First-principles data

a regular O atom near the interface of amorphous SiO2 on amorphous InGaZnO4, 5.6 Å into the amorphous SiO2 from interface 1, total charge +1, reaction: O-H → H on another O, sought towards the channel's middle
functional: HISS + transition-state theory with a kT/h prefactor
remark: one path at one site in one model; the products have a lower arrangement; not checked against measurements
log10 kr (s⁻¹, ZPE-corrected, T = 125 °C): 5.3
log10 kr (s⁻¹, ZPE-corrected, T = 400 °C): 8.7

N-Si2 dangling bond near the polar GaN/Si3N4 interfaces, 5.5 Å into the amorphous Si3N4 from interface 1, the Ga face, (0001), of GaN against Si3N4, total charge 0, reaction: N• + H2 → N-H + H
functional: r2SCAN+rVV10 + transition-state theory with a kT/h prefactor
remark: one path at one site in one model; the released atom ends up bonded, not free; not checked against measurements
log10 kr (s⁻¹, ZPE-corrected, T = 125 °C): 0.1
log10 kr (s⁻¹, ZPE-corrected, T = 400 °C): 5.6

a Si dangling bond (backed by two C and one N) near the interface of nitrided SiO2 on 4H-SiC(11-20), 0.6 Å into the 4H-SiC from interface 2, total charge +1, reaction: Si-H + H on an anion → bare Si + H2
functional: HSE06 + transition-state theory with a kT/h prefactor
remark: one path at one site in one model; this method missed its lab check
log10 kr (s⁻¹, ZPE-corrected, T = 125 °C): 8.7
log10 kr (s⁻¹, ZPE-corrected, T = 400 °C): 10.6

defect-free O site near the all-amorphous interface of HfO2 on InGaZnO4, 0.8 Å into the amorphous HfO2 from interface 1, total charge +1, reaction: O-H → H on another O, sought towards the channel's middle
functional: r2SCAN + transition-state theory with a kT/h prefactor
remark: one path at one site in one model; the products have a lower arrangement; not checked against measurements
log10 kr (s⁻¹, ZPE-corrected, T = 125 °C): 7.4
log10 kr (s⁻¹, ZPE-corrected, T = 400 °C): 9.9

defect-free O site near the all-amorphous interface of HfO2 on InGaZn4O7, 6.6 Å into the amorphous InGaZn4O7 from interface 2, total charge +1, reaction: O-H → H on another O, sought towards the channel's middle
functional: HISS + transition-state theory with a kT/h prefactor
remark: one path at one site in one model; not checked against measurements
log10 kr (s⁻¹, ZPE-corrected, T = 125 °C): 8.6
log10 kr (s⁻¹, ZPE-corrected, T = 400 °C): 10.6

SiO2 on (001)-oriented Si, Si dangling bond (backed by three Si, a model of the Pb1 centre) near the interface, 0.6 Å into the Si from interface 2, total charge 0, reaction: Si-H + NH3 → Si-NH2 + H2
functional: RPBE + transition-state theory with a kT/h prefactor
remark: one path at one site in one model; an end point may not be fully relaxed; more than one step, with one saddle converged; not checked against measurements
log10 kr (s⁻¹, ZPE-corrected, T = 125 °C): -5.1
log10 kr (s⁻¹, ZPE-corrected, T = 400 °C): 2.5

Si dangling bond backed by three Si atoms near the interface of SiO2 on Si0.75Ge0.25(001) under strain to Si, 0.8 Å into the Si0.75Ge0.25 from interface 2, total charge 0, reaction: Si• + H2 → Si-H + H
functional: r2SCAN + transition-state theory with a kT/h prefactor
remark: one path at one site in one model; the released atom ends up bonded, not free; an end point may not be fully relaxed; the path dips below its end; the same calculation in HSE06 missed its lab check
log10 kr (s⁻¹, ZPE-corrected, T = 125 °C): 3.5
log10 kr (s⁻¹, ZPE-corrected, T = 400 °C): 7.5

Si dangling bond with two Si and one O back bonds near the interface of Si(001) with a HfO2/SiO2 stack, 0.5 Å into the Si from interface 4, the lower (001) face of Si against SiO2, total charge 0, reaction: Si-H + NH3 → Si-NH2 + H2
functional: r2SCAN + transition-state theory with a kT/h prefactor
remark: one path at one site in one model; the products have a lower arrangement; not checked against measurements
log10 kr (s⁻¹, ZPE-corrected, T = 125 °C): -0.3
log10 kr (s⁻¹, ZPE-corrected, T = 400 °C): 5.3

regular Hf–O bond near the interface between amorphous InGa3Zn2O8 and amorphous HfO2 on top of it, 3.0 Å into the amorphous HfO2 from interface 1, total charge 0, reaction: Hf-O + H2 → Hf-H + H-O
functional: HISS + transition-state theory with a kT/h prefactor
remark: one path at one site in one model; the products have a lower arrangement; not checked against measurements
log10 kr (s⁻¹, ZPE-corrected, T = 125 °C): 9.8
log10 kr (s⁻¹, ZPE-corrected, T = 400 °C): 11.3

As dangling bond with mixed Al/Ga/In back bonds (one of each) near the As-terminated In0.5Ga0.5As(001)/Al2O3 interface, 1.0 Å into the In0.5Ga0.5As from interface 2, the lower As-terminated (001) face of In0.5Ga0.5As against Al2O3, total charge 0, reaction: As-H + HF → As-F + H2
functional: RPBE + transition-state theory with a kT/h prefactor
remark: one path at one site in one model; an end point may not be fully relaxed; more than one step, with one saddle converged; not checked against measurements
log10 kr (s⁻¹, ZPE-corrected, T = 125 °C): 11.0
log10 kr (s⁻¹, ZPE-corrected, T = 400 °C): 12.0

oxygen vacancy near the a-Al2O3/a-InGaZn4O7 interface, 0.1 Å into the amorphous Al2O3 from interface 1, total charge +2, reaction: H in the O vacancy + H on a nearby anion → the vacancy + H2
functional: HISS + transition-state theory with a kT/h prefactor
remark: one path at one site in one model; an end point may not be fully relaxed; more than one step, with one saddle converged; not checked against measurements
log10 kr (s⁻¹, ZPE-corrected, T = 125 °C): 10.6
log10 kr (s⁻¹, ZPE-corrected, T = 400 °C): 11.7

O vacancy near the interface of amorphous HfO2 on monolayer WSe2, 2.0 Å into the amorphous HfO2 from interface 1, total charge +2, reaction: H in the O vacancy + H on a nearby anion → the vacancy + H2
functional: HSE06+D3(BJ) + transition-state theory with a kT/h prefactor
remark: one path at one site in one model; an end point may not be fully relaxed; not checked against measurements
log10 kr (s⁻¹, ZPE-corrected, T = 125 °C): 10.3
log10 kr (s⁻¹, ZPE-corrected, T = 400 °C): 11.6

V_O near the Al2O3/GaN(0001) interface, 0.8 Å into the amorphous Al2O3 from interface 1, the Ga face, (0001), of GaN against Al2O3, total charge +1, reaction: H in the O vacancy → the vacancy + H on a nearby anion
functional: r2SCAN + transition-state theory with a kT/h prefactor
remark: one path at one site in one model; the products have a lower arrangement; not checked against measurements
log10 kr (s⁻¹, ZPE-corrected, T = 125 °C): 7.1
log10 kr (s⁻¹, ZPE-corrected, T = 400 °C): 9.7

O vacancy near the interface between amorphous Al2O3 and bixbyite In2O3(001), Al2O3 on top, 0.0 Å into the amorphous Al2O3 from interface 2, total charge +1, reaction: H in the O vacancy → the vacancy + H on a nearby anion
functional: HISS + transition-state theory with a kT/h prefactor
remark: one path at one site in one model; the products have a lower arrangement; not checked against measurements
log10 kr (s⁻¹, ZPE-corrected, T = 125 °C): 0.8
log10 kr (s⁻¹, ZPE-corrected, T = 400 °C): 6.0

Si dangling bond (back-bonded to two Ge and one O) near the HfO2/SiO2/Si0.75Ge0.25(001) interface with Si0.75Ge0.25 strained to Si, 0.4 Å into the Si0.75Ge0.25 from interface 4, the lower (001) face of Si0.75Ge0.25 against SiO2, total charge +1, reaction: Si-H + H on an anion → bare Si + H2
functional: HSE06 + transition-state theory with a kT/h prefactor
remark: one path at one site in one model; this method missed its lab check
log10 kr (s⁻¹, ZPE-corrected, T = 125 °C): 6.2
log10 kr (s⁻¹, ZPE-corrected, T = 400 °C): 9.2

defect-free O site near the all-amorphous interface of Al2O3 on InGa3Zn2O8, 1.2 Å into the amorphous Al2O3 from interface 2, total charge +1, reaction: O-H → H on another O, sought towards the channel's middle
functional: HISS + transition-state theory with a kT/h prefactor
remark: one path at one site in one model; the products have a lower arrangement; not checked against measurements
log10 kr (s⁻¹, ZPE-corrected, T = 125 °C): -2.5
log10 kr (s⁻¹, ZPE-corrected, T = 400 °C): 4.1

an O vacancy near the interface of amorphous Al2O3 on amorphous In3GaZn2O8, 1.4 Å into the amorphous Al2O3 from interface 2, total charge +1, reaction: H in the O vacancy → the vacancy + H on a nearby anion
functional: r2SCAN + transition-state theory with a kT/h prefactor
remark: one path at one site in one model; the products have a lower arrangement; not checked against measurements
log10 kr (s⁻¹, ZPE-corrected, T = 125 °C): 7.2
log10 kr (s⁻¹, ZPE-corrected, T = 400 °C): 9.7

Ga DB backed by three N atoms near the GaN(0001)/Al2SiO5 interface, 0.9 Å into the GaN from interface 1, the Ga face, (0001), of GaN against Al2SiO5, total charge 0, reaction: Ga• + HF → Ga-F + H
functional: r2SCAN + transition-state theory with a kT/h prefactor
remark: one path at one site in one model; not checked against measurements
log10 kr (s⁻¹, ZPE-corrected, T = 125 °C): 3.8
log10 kr (s⁻¹, ZPE-corrected, T = 400 °C): 7.8

an O vacancy near the interface of amorphous Al2O3 on ZnO(11-20), 5.3 Å into the amorphous Al2O3 from interface 1, total charge +1, reaction: H in the O vacancy → the vacancy + H on a nearby anion
functional: HISS + transition-state theory with a kT/h prefactor
remark: one path at one site in one model; the products have a lower arrangement; not checked against measurements
log10 kr (s⁻¹, ZPE-corrected, T = 125 °C): -1.2
log10 kr (s⁻¹, ZPE-corrected, T = 400 °C): 4.8

•N=Si2 center near the interface of Si3N4 on Si(001), 4.4 Å into the amorphous Si3N4 from interface 1, total charge 0, reaction: N• + H2 → N-H + H
functional: r2SCAN+rVV10 + transition-state theory with a kT/h prefactor
remark: one path at one site in one model; the products have a lower arrangement; not checked against measurements
log10 kr (s⁻¹, ZPE-corrected, T = 125 °C): 8.7
log10 kr (s⁻¹, ZPE-corrected, T = 400 °C): 10.6

Ge_2Si≡Ge• centre near the interface of SiO2 on relaxed Si0.25Ge0.75(001), 0.5 Å into the Si0.25Ge0.75 from interface 2, total charge 0, reaction: Ge-H → bare Ge + H in a nearby bond
functional: r2SCAN + transition-state theory with a kT/h prefactor
remark: one path at one site in one model; the products have a lower arrangement; the same calculation in HSE06 missed its lab check
log10 kr (s⁻¹, ZPE-corrected, T = 125 °C): 4.3
log10 kr (s⁻¹, ZPE-corrected, T = 400 °C): 8.1

oxygen vacancy near the a-HfO2/a-In2O3 interface, 1.3 Å into the amorphous In2O3 from interface 1, total charge +2, reaction: H in the O vacancy + H on a nearby anion → the vacancy + H2
functional: HISS + transition-state theory with a kT/h prefactor
remark: one path at one site in one model; not checked against measurements
log10 kr (s⁻¹, ZPE-corrected, T = 125 °C): 9.6
log10 kr (s⁻¹, ZPE-corrected, T = 400 °C): 11.2

Si4O5N2 on (001)-oriented Si, Si dangling bond (backed by three Si, a centre of the Pb family) near the interface, 0.9 Å into the Si from interface 1, total charge 0, reaction: Si-H + HF → Si-F + H2
functional: HISS + transition-state theory with a kT/h prefactor
remark: one path at one site in one model; not checked against measurements
log10 kr (s⁻¹, ZPE-corrected, T = 125 °C): -13.4
log10 kr (s⁻¹, ZPE-corrected, T = 400 °C): -2.4

Si dangling bond (backed by two O and one Ge) near the interface of SiO2 on Ge(001), 1.1 Å into the amorphous SiO2 from interface 2, total charge 0, reaction: Si• + H2O → Si-OH + H
functional: r2SCAN+rVV10 + transition-state theory with a kT/h prefactor
remark: one path at one site in one model; the released atom ends up bonded, not free; more than one step, with one saddle converged; not checked against measurements
log10 kr (s⁻¹, ZPE-corrected, T = 125 °C): 3.4
log10 kr (s⁻¹, ZPE-corrected, T = 400 °C): 7.5

O vacancy near the interface of amorphous SiO2 on monolayer MoS2, 2.5 Å into the amorphous SiO2 from interface 1, total charge +1, reaction: Si-H-Si → Si-Si + H on a nearby anion
functional: HSE06+D3(BJ) + transition-state theory with a kT/h prefactor
remark: one path at one site in one model; the products have a lower arrangement; not checked against measurements
log10 kr (s⁻¹, ZPE-corrected, T = 125 °C): -12.7
log10 kr (s⁻¹, ZPE-corrected, T = 400 °C): -2.0

a Si dangling bond (backed by two N and one O) near the interface of Si2N2O on Si(001), 3.5 Å into the amorphous Si2N2O from interface 1, total charge 0, reaction: Si-H + HF → Si-F + H2
functional: r2SCAN + transition-state theory with a kT/h prefactor
remark: one path at one site in one model; the products have a lower arrangement; not checked against measurements
log10 kr (s⁻¹, ZPE-corrected, T = 125 °C): -10.0
log10 kr (s⁻¹, ZPE-corrected, T = 400 °C): -0.4

unsaturated bond on a Ga atom bonded to three N atoms, close to the interface of SiO2 on the polar faces of GaN, 0.7 Å into the GaN from interface 1, the Ga face, (0001), of GaN against SiO2, total charge 0, reaction: Ga• + H2 → Ga-H + H
functional: r2SCAN + transition-state theory with a kT/h prefactor
remark: one path at one site in one model; the released atom ends up bonded, not free; not checked against measurements
log10 kr (s⁻¹, ZPE-corrected, T = 125 °C): 6.6
log10 kr (s⁻¹, ZPE-corrected, T = 400 °C): 9.4